orthorhombic SiSe2(110) on cubic ZnS(110) | r2SCAN+rVV10 | work of separation: 0.27 J m-2 | minimum interfacial distance: 2.79 Å | interface dipole Δ: -0.56 eV
cubic ZrCoBi(110) on orthorhombic GdAlO3(001) | r2SCAN+rVV10 | work of separation: 1.51 J m-2 | minimum interfacial distance: 1.90 Å | interface dipole Δ: -0.03 eV